r²SCAN on r²SCAN+rVV10 geometries gives one NH3 molecule in a-GeO2 (most stable site in a single supercell, center 2.54 Å from the nearest unperturbed host atom, shortest guest–host distance d(H–O) = 1.79 Å) (remark: not checked against measurements; a learned potential made the glass) an insertion energy (from the gas phase, negative when bound) of -1.22 eV.

r2SCAN predicts that polar orthorhombic (Pca21) Hf0.5Zr0.5O2 with Sc on 3.12% of the cation sites and H on 1.56% of the anion sites (stress-free, one quasi-random Zr16Hf15ScO63H cell) has an εr^S (static, mean) of 23.5, a static dielectric constant along the long a axis at fixed strain of 20.4, a b-axis static k value at fixed strain of 25.2 and a static relative permittivity εr along the polar c-axis at constant strain of 24.8.

PBE0-D3(BJ)//ωB97X-D3(BJ) predicts that the reactant complex of the gas-phase ligand exchange ReCl5 + SiH3N(CH3)2 → Re(N(CH3)2)Cl4 + SiH3Cl (triplet) (remark: not checked against measurements; strong spin-orbit coupling is left out) has a ΔH_298 with respect to the isolated reactants of -74.9 kJ mol⁻¹.

r2SCAN predicts that As_Ga at the P-core Lomer edge dislocation in gallium phosphide (GaP) (F-43m) (Burgers vector 1/2⟨110⟩, line along ⟨110⟩, glide plane (001), core structure: 5/7 ring, one defect per 15.4 Å of line) (remark: not checked against measurements; the crystal between the cell's cores is strongly sheared) has a charge transition level ε(0/-1) at the dislocation core, relative to the bulk VBM of 1.04 eV, a (+2/+1) transition level above the bulk valence band maximum for the defect in bulk material of 0.43 eV and a (+1/0) transition level above the bulk valence band maximum for the defect in bulk material of 0.87 eV.